rhombohedral perovskite LaAlO<sub>3</sub>, (Ca<sub>La</sub>–Hf<sub>Al</sub>) defect complex, charge-state-specific ground-state geometry | DD-r²SCAN (remark: rough, as the host's stress is far from linear; not checked against measurements) | relaxation volume for q = +1, E<sub>F</sub> at the VBM: 14.0 Å³ | relaxation volume for q = +1, E<sub>F</sub> at the CBM: 12.6 Å³